First-principles data

When Ag₄CdGe₂S₇ [#9] is calculated with HSE06, the calculated band gap is 1.85 eV. We ran r²SCAN+rVV10 shifted to the HSE06 gap on CsTaCl6 [C2/c] and found that its direct optical absorption onset E_onset at 1 μm⁻¹ is 4.13 eV, its calculated onset–gap separation (E_onset − E_gap) is 0.10 eV, its direct optical absorption onset E_onset at 10 μm⁻¹ is 4.22 eV, its α_dir(589 nm) is 0.00 per μm and its ideal solar cell efficiency for a 0.5 μm thick absorber with direct absorption only is 0.0 %. We ran r²SCAN on CaIr₄Zn₈ [#139] and found that its compression modulus is 134 GPa. When CsGaH₄ [#62] is calculated with r²SCAN shifted to the HSE06 gap, the refractive index along the a axis at 589 nm is 1.66, the refractive index at 589 nm for light polarized along b is 1.65 and the index of refraction along c at a wavelength of 589 nm is 1.65.